crystal & symmetry & case & method & remark & result \\
\hline
MgTi$_3$O$_4$ & Fm$\bar{3}$m & - & r²SCAN+U & - & ΔH$_f$ -2.58 eV/atom \\
arsenic selenide & C2/m & (100) surface plane & r2SCAN & - & E$_{surf}$ 0.06 J/m^2 \\
Cr$_5$C$_2$Se & Cmmm & - & r2SCAN & - & energy above the lowest-energy combination of other phases 125 meV atom⁻¹; DOS at E$_F$ 0.44 per eV per atom \\
Hf$_6$Ge & Iba2 & - & r2SCAN & - & average volume per atom 21.1 Å³ per atom \\
AgSc(TeO3)2 & P-3 & - & r2SCAN & - & net magnetic moment μ 0.00 μB/atom \\
NaRaP & P$\bar{6}$2m & - & r2SCAN & - & incompressibility 33 GPa \\
GeMoSe$_5$ & Immm & - & r²SCAN+rVV10 & - & density 4.63 g/cm^3; energy above the lowest-energy combination of other phases 183 meV atom⁻¹; cohesive energy (E$_{coh}$) 3.64 eV/atom \\
Ni$_2$SiO$_5$ & C2/m & - & r²SCAN+U & the magnetic order is undecided & largest site-resolved magnetic moment 1.68 μ_B; net magnetization 0.14 T; energetic preference for ferromagnetism over the lowest-lying alternative ordering -16 meV per magnetic atom \\
ordered Ba$_{0.5}$Ca$_{0.5}$ReO$_3$ & P4$_2$/nmc & - & HSE06 & - & largest site-resolved magnetic moment 1.32 μ_B; net magnetization 0.00 T; energetic preference for ferromagnetism over the lowest-lying alternative ordering -407 meV per magnetic atom \\
CsFePO$_5$ & P$\bar{1}$ & - & r²SCAN+U & - & incompressibility 26 GPa \\
MnSc$_2$O$_4$(OH) & P1 & - & r²SCAN+rVV10 & - & ΔH$_f$ -2.91 eV/atom \\
Y2MgPdO5 & P21/m & - & r2SCAN & - & net magnetic moment μ 0.00 μB/atom \\
Ge$_3$O$_5$ & P2$_1$/c & - & r2SCAN & - & density 5.84 g/cm^3; energy above the lowest-energy combination of other phases 61 meV atom⁻¹; cohesive energy (E$_{coh}$) 4.87 eV/atom; DOS at E$_F$ 0.03 per eV per atom \\
Na$_3$Mg$_3$Hf$_7$TaN$_{14}$ & R3 & - & PBEsol & - & ΔH$_f$ -1.41 eV/atom \\
CuNiO$_2$ & Cmcm & - & r²SCAN+U & - & ΔH$_f$ -1.00 eV/atom \\
CuAu$_5$Se$_3$ & Pnma & - & r²SCAN+rVV10 & - & average volume per atom 21.3 Å³ per atom \\
Mn$_{13}$Pd$_7$As & Imm2 & - & r2SCAN & - & ΔH$_f$ -0.36 eV/atom \\
CrTi$_3$Se$_6$S$_2$ & R$\bar{3}$m & - & r²SCAN+rVV10 & - & modulus of rigidity 20 GPa; elastic modulus 54 GPa \\
C2NF3 & R3m & - & GW (G₀W₀@r²SCAN) & - & calculated band gap E$_g$ 13.07 eV \\
Cu$_2$CTe$_3$ & P3$_1$21 & - & r²SCAN+rVV10 & - & ΔH$_f$ 0.27 eV/atom \\
PdCu2Sb2 & P21/m & - & r²SCAN+rVV10 & - & average volume per atom 18.6 Å³ per atom \\
Sc7As3S6 & P-31m & - & r²SCAN+rVV10 & - & ΔH$_f$ -1.97 eV/atom \\
Ti$_5$CuSn$_2$ & I4/mcm & - & PBEsol & - & incompressibility 122 GPa \\
Nb3Fe8Zn & P3m1 & - & PBEsol & - & modulus of rigidity 102 GPa; elastic modulus 266 GPa \\